Computed values

We ran PET-MAD-S 1.6 (machine-learned potential) on Hf(Ti) (site 2 of 3) in titanium tantalum aluminum carbide (Ti3TaAl2C2) [P3m1, #156] (substituted fraction x = 1/12) and found that its substitution energy is 0.2 eV.
When Zn substituting for Al in YAlC [Cmcm] (1 in 12) is calculated with SevenNet-0 (machine-learned potential), the substitution energy is 0.8 eV.
When Cl(Se) (6-fold site) in Sb2SeTe2 [P-1, #2] (substituted fraction x = 1/6) is calculated with PET-OMat-S+D3(BJ) (machine-learned potential), the substitution energy is -0.7 eV.
When W(Ta) in lanthanum tantalum iridium silicide (La2TaIr3Si4) [P-4m2, #115] (substituted fraction x = 1/4) is calculated with r²SCAN+SOC (remark: doubtful: it includes the strain energy of another functional's geometry), the substitution energy is 0.9 eV.
When Ga(In) (site 5 of 6) in Al2In6P5Sb3 [Pm, #6] (substituted fraction x = 1/12) is calculated with LDA (remark: doubtful: it includes the strain energy of another functional's geometry), the substitution energy is 0.0 eV.
We ran r²SCAN+D3(BJ)-ATM on La(Ca) in Ca2NI [P63/mmc, #194] (substituted fraction x = 1/16) and found that its substitution energy is 0.5 eV.
We ran SevenNet-l3i5 (machine-learned potential) on S substituting for Sb in Ca2Au2PSb [P3m1] (1 in 9) and found that its substitution energy is -0.9 eV.
When Ge substituting for Ga in GaI2 [C2/m] (1 in 8) is calculated with r²SCAN+D3(BJ) (remark: doubtful: it includes the strain energy of another functional's geometry), the substitution energy is 1.5 eV.
When Pt substituting for Rh in RhPd7 [Fm-3m] (1 in 4) is calculated with PBEsol, the substitution energy is -0.4 eV.
When N(O) (4-fold site) in iron copper oxide (FeCu3O6) [Cmmm, #65] (substituted fraction x = 1/18) is calculated with r²SCAN+rVV10 (remark: not the ground state; doubtful), the substitution energy is 3.1 eV.
We ran PBEsol on Si substituting for C (next to 2 Ta and 4 Ti) in TaTi4C5 [I4/m] (1 in 15) and found that its substitution energy is 3.5 eV.
When Ca(Cr) (12-fold site) in chromium carbide (Cr23C6) [Fm-3m, #225] (substituted fraction x = 1/23) is calculated with HSE06, the substitution energy is 1.5 eV.